DFT results

CsLuSTe (#160), fixed CsLaSTe cell | WC | theoretical band gap 1.6 eV